DFT results

compound	case	theory	remark	result
bare anatase TiO$_2$(101)	ligand transfer O* + SOCl2 → O-SOCl* + Cl*, which hands Cl to a top Ti atom (originally bonded to 5 O), 1.55 nm² cell	r2SCAN+rVV10	not checked against measurements	energy of adsorption before the reaction step (negative if bound) -0.82 eV; E(product) − E(separated reactants) -1.35 eV; lowest reaction energy found among the sites, separated reactants to product -2.00 eV
hydroxylated monoclinic HfO2(-111), with 2.3 terminal OH and 2.3 bridging OH per nm²	reaction O-H* + AlMe3 → O-AlMe2* + CH4 (first ligand exchange), 1.31 nm² cell	ωB97M-V//r2SCAN+rVV10	not checked against measurements	energy of adsorption before reaction, with negative values for bound states -2.16 eV; overall reaction energy, from separated reactants to separated products -3.11 eV; E$_{rxn}$ at the most stable site found (separated products vs. separated reactants) -3.35 eV; reaction energy from separated reactants to adsorbed products, before desorption -3.24 eV; energy required to desorb the gaseous product 0.13 eV
a-SiO$_2$ (4.1 OH/nm²)	etch step (*O)2Si(OH)2 + H2O(g) → (*O)Si(OH)3 + *OH (H2O breaking the Si-O back bond; once the site has reacted with 1 H2O), at the Si that starts bonded to O at 1.62, O at 1.63, O at 1.63 and O at 1.64 Å, whose 1.63 Å bond breaks, 1.45 nm² cell	r2SCAN+rVV10	not checked against measurements; one patch of a glass that a learned potential made; one site of one small amorphous model; the surface is metastable, as it has a lower form	energy change on adsorption of the intact reactant (negative if bound) -0.80 eV; E(product) − E(separated reactants) -0.46 eV; product energy relative to the separated reactants at the best site found -0.57 eV
otherwise Cl-covered Si(001)-2×1	reaction SiH2Cl2(g) → SiH2Cl* + Cl* (dissociative adsorption) at the two atoms of one dimer (bare Si and bare Si), 2.36 nm² cell	r2SCAN+rVV10	not checked against measurements	energy of adsorption before reaction, with negative values for bound states -0.65 eV; energy of the product relative to the separated reactants -2.28 eV
amorphous InGaZnO4 with 6.9 OH per nm²	reaction O-ZrCl3* + H2O → O-ZrCl2(OH)* + HCl (co-reactant's ligand exchange; following O-H* + ZrCl4 → O-ZrCl3* + HCl; the grafted Zr is bonded to one O and one OH of the surface), 1.16 nm² cell	r2SCAN+rVV10	not checked against measurements; one patch of a glass that a learned potential made; the reference surface relaxed to a lower form	energy of adsorption before reaction, with negative values for bound states -0.93 eV; E$_{rxn}$ at the most stable site found (separated products vs. separated reactants) 0.41 eV
bare amorphous Al2O3	ligand transfer O* + SF4 → O-SF3* + F*, which hands F to a top Al atom (originally bonded to 3 O), 1.11 nm² cell	r2SCAN+rVV10	not checked against measurements; a ligand has nearly transferred in the adsorbed state; one patch of a glass that a learned potential made	energy of adsorption before the reaction step (negative if bound) -1.25 eV
pristine Cu(100) surface	etch step CHF3(g) → CHF2 (on 1 Cu) + F (on 3 Cu) (CHF3 breaking its C-F bond), 1.01 nm² cell	r2SCAN+rVV10	not checked against measurements	energy of adsorption before the reaction step (negative if bound) -0.24 eV; E(product) − E(separated reactants) -0.30 eV
Ge(100)-(2×1):Br with one Br per dimer atom	etch step (*Ge)2(*GeBr)GeBr + Br2(g) → (*Ge)2GeBr2 + *GeBr2 (Br2 breaking the Ge-Ge dimer bond), 1.28 nm² cell	RPBE//r2SCAN+rVV10	not checked against measurements	energy change on adsorption of the intact reactant (negative if bound) 0.12 eV; E(product) − E(separated reactants) 1.10 eV
(010) surface of YF$_3$	ligand transfer F* + Al(CH3)3 → CH3* + AlF(CH3)2, which hands CH3 to a top Y atom (originally bonded to 8 F), 1.66 nm² cell	ωB97M-V//r2SCAN+rVV10	not checked against measurements	energy of adsorption before the reaction step (negative if bound) -1.20 eV; net reaction energy including product desorption, relative to the separated reactants 0.80 eV; reaction energy from the separated reactants to the adsorbed products, before desorption -1.07 eV; E$_{des}$(product) 1.87 eV
NH$_2$/NH-terminated β-Si$_3$N$_4$(0001) (6.0 NH$_2$ nm⁻², 6.0 NH nm⁻²)	reaction N-H* + AlMe2(OiPr) → N-AlMe(OiPr)* + CH4 (first ligand exchange), 1.50 nm² cell	r2SCAN+rVV10	not checked against measurements	energy of adsorption before reaction, with negative values for bound states -1.84 eV; overall reaction energy, from separated reactants to separated products -1.48 eV; E$_{rxn}$ at the most stable site found (separated products vs. separated reactants) -2.33 eV; reaction energy from separated reactants to adsorbed products, before desorption -1.67 eV; energy required to desorb the gaseous product 0.19 eV
(110) surface of ZnF$_2$	ligand transfer F* + AlCl(CH3)2 → Cl* + AlF(CH3)2, which hands Cl to a top Zn atom (originally bonded to 5 F), 1.65 nm² cell	RPBE//r2SCAN+rVV10	not checked against measurements	energy of adsorption before the reaction step (negative if bound) -0.29 eV; reaction energy from the separated reactants to the adsorbed products, before desorption 0.07 eV; ΔE$_{rxn}$ (separated reactants → separated products, lowest-energy surface configuration found) -0.29 eV
otherwise H-passivated 4H-SiC(000-1) surface with bilayer-high steps	reaction GeH4(g) → GeH3* + H* (dissociative adsorption) at two neighbouring atoms of a step's edge (bare Si and bare Si), 2.62 nm² cell	RPBE//r2SCAN+rVV10	not checked against measurements; a structure isn't fully relaxed; its electronic state is in doubt	energy of adsorption before reaction, with negative values for bound states 0.09 eV; energy of the product relative to the separated reactants -2.43 eV
Si$_{0.5}$Ge$_{0.5}$(100)-(2×1), with one F on each dimer atom	etch step (*Si)2(*SiF)GeF + HF(g) → (*Si)2GeF2 + *SiHF (HF breaking the Ge-Si dimer bond), at a site where one Ge atom starts bonded to F at 1.74, Si at 2.40, Si at 2.41, Si at 2.46 Å, 1.22 nm² cell	ωB97M-V//r2SCAN+rVV10	not checked against measurements; one random arrangement of the alloy	energy of adsorption before the reaction step (negative if bound) -0.43 eV; E(product) − E(separated reactants) -0.89 eV
bare Al(111) surface	reaction RuCp2 → Ru(C5H5)* + C5H5* (dissociative adsorption), 1.10 nm² cell	rev-vdW-DF2//r2SCAN+rVV10	not checked against measurements	energy of adsorption before reaction, with negative values for bound states -0.53 eV; energy of the product relative to the separated reactants -1.58 eV; energy of the product at the best site found, relative to the separated reactants -1.81 eV
pristine α-MoO$_3$(010)	ligand transfer O* + BBr3 → O-BBr2* + Br*, which hands Br to a top Mo atom (originally bonded to 6 O), 1.29 nm² cell	r2SCAN+rVV10	not checked against measurements; its electronic state is in doubt; the slab may be too thin	energy of adsorption before the reaction step (negative if bound) -0.38 eV
otherwise H-covered diamond(111)	reaction C2H4(g) → C2H4* (addition to dangling bonds; one C atom bonds to the bare site) at a bare C atom, a neighbouring C bears H, 0.88 nm² cell	rev-vdW-DF2//r2SCAN+rVV10	not checked against measurements	energy of adsorption before reaction, with negative values for bound states -0.17 eV; energy of the product relative to the separated reactants -0.53 eV